First-principles data

Compound; Symmetry; Case; Theory; Remark; Result; experiment
tetragonal tungsten digermanide; I4/mmm, no. 139; -; DFT (PBE); -; D(E) averaged from about 0.4 eV below to about 0.4 eV above EF 0.290 states/eV per atom; -
ScIn2Al3N6; P3m1; -; DFT (PBE); -; theoretical bandgap energy 0.8 eV; -
(100) orthorhombic HInO2 surface; Pmn21, no. 31; 4.9 Å film; revPBE+D3(BJ); doubtful: it includes the strain energy of another functional's geometry; surface energy σ 1.6 J/m2; -
wurtzite AlN; P63mc; (10-10) surface, 10.8 Å film; HSE06+D3(BJ)-ATM; -; E_vac − E_CBM 2.5 eV; AlN (P63mc): electron affinity = 1.9 eV
(110) tetragonal ordered Mg0.8Zn0.2O surface; I4/mmm, no. 139; 4.2 Å film; revPBE+D3(BJ); -; theoretical bandgap energy 2.9 eV; -
Ge3C; P3m1; -; DFT (PBE); -; "lattice parameter a 3.642 Å; cell parameter along the c axis 6.184 Å"; -
monoclinic ordered Ga0.6Al0.4As; Cm, no. 8; As-site P (P_As) (site 5 of 5), 1 in 15; HSE06@PBE; -; "theoretical widest gap in the density of states around EF 1.904 eV; theoretical occupied-unoccupied gap 1.904 eV"; Ga0.6Al0.4As (alloy, F-43m): band gap = 1.92 eV (film, 296 K, band-edge photoluminescence peak energy, composition by AES)
(110) gallium phosphide surface; -; 5.8 Å film; DFT (PBEsol); -; E_vac − E_CBM 5.1 eV; electron affinity = 3.45 eV (single crystal, (110) face, cleaved surface, approximate preliminary value, photoemission)
HfZrW3Ti3Si8; Pmm2; -; DFT (PBEsol); -; theoretical bandgap energy 0.0 eV; -
rhombohedral Ti4NbC2N3; R3m, no. 160; -; SevenNet-0 (machine-learned potential); -; E_form -1.3 eV atom⁻¹; -
orthorhombic Na2LiN3O6; Imm2, no. 44; -; DFT (PBE); -; "ρ 2.049 g/cm³; average nearest-neighbor distance 1.558 Å; lattice parameter a 5.332 Å; b-axis length 10.55 Å; cell parameter along the c axis 5.500 Å; average distance from Na to its 7 nearest neighbors 2.499 Å"; -
MgO; Fm-3m; (001) surface, 10.5 Å film; HSE06@PBE; -; theoretical smallest valence-to-conduction band gap at the same k-point 5.205 eV; bulk MgO (magnesia, Fm-3m): band gap = 7.8 eV
(001) orthorhombic NiAl2 surface; Immm, no. 71; 4.0 Å film; MEAM (force field); -; surface energy σ 1.1 J/m2; -
(100) tetragonal TaSiAs surface; P4/nmm, no. 129; 7.0 Å film; rVV10; -; D(E) averaged from about 0.2 eV below to about 0.2 eV above EF 0.626 states/eV per atom; -
stishovite (silica); -; Si-site B (B_Si), 1 in 8; PBEsol+D3; doubtful: it includes the strain energy of another functional's geometry; substitution energy 5.0 eV; -
(110) chalcopyrite BeSiAs2 surface; I-42d, no. 122; 11.3 Å film; LAK; -; E_vac − E_CBM 4.6 eV; -